Simulation summary

| crystal | case | theory | remark | result |
|---|---|---|---|---|
| hydrogenated amorphous silicon, with 10% H (modelled as H12Si108) | reaction Si-Si + NH3 → Si-NH2 + H-Si of one molecule with one Si-Si bond, at one 2.33 Å bond picked as typical, with the attacked Si bonded to 4 Si, and the leaving Si to 4 Si at angles of 98°, 99° and 102° to the bond, in the product | r2SCAN+rVV10 | a learned potential made the glass; other bonds change too | Bader effective charge of the Si being attacked 0.44 e; QTAIM charge of the leaving Si atom 1.38 e; Bader charge of the nitrogen from the molecule -1.67 e; Bader charge of the transferred hydrogen -0.62 e |
| amorphous hydrogenated silicon carbonitride (a-SiCN:H) containing 39 at.% hydrogen (Si₃₆N₂₂C₂₈H₅₄ model) | reaction Si-CH3 + HBr → Si-Br + CH4 of one molecule with one Si-CH3 bond, in the cleavage product of one 1.88 Å bond selected for a low-lying TS, attacked Si originally coordinated to 1 N and 3 C, departing C to 3 H and 1 Si at 106°, 112° and 116° relative to that bond | r2SCAN+rVV10 | the glass is a bond-switching model | Bader effective charge of the Si being attacked 2.79 e; Bader charge of the bromine from the molecule -0.71 e |
| porous OSG (SiCOH) network of composition Si₂₇C₁₈O₄₅H₅₄ with three Si atoms for every two methyl groups | reaction Si-CH3 + NH3 → Si-NH2 + CH4 of one molecule with one Si-CH3 bond, molecule alongside one representative 1.84 Å linkage but not yet reacted, for attack on Si (linked to 3 O, 1 C) with C leaving (linked to 3 H, 1 Si, at 109°/111°/112° to the bond) | r2SCAN+rVV10 | the glass is a bond-switching model | Bader effective charge of the Si being attacked 3.15 e; QTAIM charge of the leaving C atom -0.79 e; Bader charge of the nitrogen from the molecule -1.20 e; Bader charge of the transferred hydrogen 0.38 e |
| CH₂-bridged OSG (SiCOH) with CH₂ at 25% of the bridging sites (modeled as Si₃₂C₁₆O₄₈H₃₂) | reaction Si-C + H2O → Si-OH + H-C of one molecule with one Si-C bond, pre-reaction complex at one 1.86 Å Si–C bond chosen for a low-energy transition state, attacked Si bonded to 3 O and 1 C, leaving C bonded to 2 H and 2 Si at 110°, 110° and 112° to that bond | r2SCAN+rVV10 | the glass is a bond-switching model | Bader effective charge of the Si being attacked 3.14 e; QTAIM charge of the leaving C atom -1.56 e; Bader charge of the oxygen from the molecule -1.24 e; Bader charge of the transferred hydrogen 0.63 e |